DFT (PBEsol) gives Na2Be3S4 (P-6m2, No. 187) a bulk modulus of 38 GPa.